With DFT (PBEsol), we obtain for cubic Li$_{2}$NaPb in Fm$\bar{3}$m, no. 225 a volume of 21.0 Å³/atom.

With r2SCAN+rVV10, we obtain for the (010) surface of NbVO5 in Cm (5.5 Å film) an electron affinity of 4.79 eV.

Calculations on rhombohedral CoNiCu$_{4}$ in R$\bar{3}$m, no. 166 with DFT (PBEsol) yield a density of states within about 0.4 eV of the Fermi level of 1.074 states/eV per atom, a spin polarisation near the Fermi level of -45.34 % and a largest spin moment on one atom of 1.429 μB.

With DFT (PBE), we obtain for tetragonal Cu$_{6}$HfFeSb$_{4}$ in I4mm, no. 107 a volume of 17.7 Å³/atom.

With PBE+D3(BJ), we obtain for SnPtS4 in P2/m (remark: doubtful) a static dielectric constant of 17.1.

Calculations on As substituting for Se (next to 3 Zr) in ZrTiS2Se2 in P3m1 (under -3% of biaxial strain in the (0001) plane, 12.5% As) with PBE+D3(BJ) yield a theoretical gap between filled and empty levels of 0.000 eV.

Calculations on V$_{Si}^{×}$ in a sheet of silicon ditelluride (36-atom host supercell) with DFT (PBE) yield a work function of 4.90 eV.

With HSE06@PBE, we obtain for orthorhombic InGa$_{2}$N$_{3}$ in Cmc2$_{1}$, no. 36 a theoretical band gap of 2.15 eV.

With DFT (PBE), we obtain for NaLiTaNbO6 in C2 (remark: doubtful) an electron effective mass of 3.25 m_e.

Calculations on the thortveitite-type indium disilicate (1 1 0) surface (thickness t = 15.4 Å) with DFT-LDA yield a mean distance to the nearest neighbour of 1.709 Å, a distance between the film's outermost nuclei of 14.55 Å and a shortest distance between two atoms of 1.606 Å.

With DFT (PBEsol), we obtain for the trigonal Al$_{3}$P$_{2}$As (11$\bar{2}$0) surface in P3m1, no. 156 (thickness t = 3.9 Å) an electron affinity of 3.84 eV.

With DFT (PBE), we obtain for a (10$\bar{1}$0)-oriented film of Ta$_{2}$WN$_{3}$ (roughly 9 angstroms thick, using the ordered phase's crystallographic axes, outermost nitrogen atoms replaced by phosphorus) a work function of 4.81 eV.

With DFT (PBEsol), we obtain for P$_{O}$ (site 1 of 3) in monoclinic tantalum pentoxide in C2/m, no. 12 (x_P = 5%) a net spin moment of the cell of 1 μB and a largest spin moment on one atom of 0.336 μB.

With r2SCAN+D3(BJ), we obtain for V$_{Mo}^{×}$ (site 1 of 2) in monoclinic molybdenum ditelluride (24-atom host supercell) a density of states within about 0.4 eV of the Fermi level of 0.402 states/eV per atom.

Calculations on Sb$_{S}$ (next to 3 Ga) in trigonal InGaSSe in P3m1, no. 156 (x_Sb = 25%) with PBE+D3(BJ) (remark: doubtful) yield a net spin moment of the cell of 0.306 μB and a largest spin moment on one atom of 0.102 μB.

With r2SCAN meta-GGA, we obtain for the trigonal ordered In$_{0.5}$Ga$_{0.5}$P (11$\bar{2}$0) surface in P3m1, no. 156 (thickness t = 10.0 Å) a mean distance to the nearest neighbour of 2.388 Å, a distance between the film's outermost nuclei of 8.622 Å and a shortest distance between two atoms of 2.298 Å.

Calculations on the (11-20) surface of NaCoOTe in R3m (4.9 Å film) with DFT (PBEsol) (remark: doubtful: the cells may differ in a second way, such as a distortion that only some of them made, so their differences needn't come from the stated change) yield a largest spin moment on one atom of 2.228 μB.

With DFT (PBEsol), we obtain for N$_{O}$ (site 8 of 8) in trigonal ordered Mg$_{0.125}$Zn$_{0.875}$O in P3m1, no. 156 (x_N = 4.17%) (remark: doubtful: the moment doesn't fit the electron count, so bands are partly filled on this k-mesh) a net spin moment of the cell of 0.750 μB and a largest spin moment on one atom of 0.248 μB.

Calculations on the monoclinic B$_{3}$N$_{2}$As (1 0 0) surface in C2/m, no. 12 (thickness t = 5.4 Å) with DFT (PBE) yield a density of states within about 0.2 eV of the Fermi level of 0.081 states/eV per atom.

Calculations on rhombohedral AgGaNBr in R3m, no. 160 with r2SCAN meta-GGA yield a volume of 17.2 Å³/atom.

Calculations on Hg substituting for Al in rhombohedral BiAlO3 in R3c (1 in 8) with DFT (PBEsol) yield a substitution energy of 9.37 eV.

With DFT (PBE), we obtain for a nanosheet of Bi$_{2}$OS$_{2}$ an ionization potential of 5.22 eV.

With DFT (PBEsol), we obtain for Ni$_{Al}^{×}$ (next to 6 Al and 4 Ni) in tetragonal Rh$_{2}$Ni$_{3}$Al$_{10}$ in P4/mmm, no. 123 (30-atom host supercell) a mean outward shift of the defect site's first shell of neighbours of -0.016 Å and a largest shift of a host atom of 0.192 Å.

Calculations on a neutral Nb interstitial in Ba2FeNbO6 in Amm2 (30-atom cell) with DFT (PBE) (remark: not the ground state) yield a density of states within about 0.4 eV of the Fermi level of 0.266 states/eV per atom, a spin polarisation near the Fermi level of -42.18 %, a net spin moment of the cell of 7.954 μB and a largest spin moment on one atom of 3.213 μB.